Simulation summary

1. a-Sc<sub>2</sub>O<sub>3</sub>, reaction Sc-O + HF → Sc-F + H-O of one molecule with one Sc-O bond, at one 2.06 Å bond picked for a low transition state, with the attacked Sc bonded to 6 O, and the leaving O to 4 Sc at angles of 98°, 103° and 145° to the bond, in the product: r²SCAN+rVV10 (remark: a learned potential made the glass; other bonds change too; the molecule falls apart with no barrier; the attacked bond doesn't fully break) distance from the attacked Sc to the leaving O 2.16 Å, distance from the attacked Sc to the molecule's F 2.54 Å, distance from the molecule's F to the transferred H 3.16 Å, distance from the leaving O to the transferred H 0.98 Å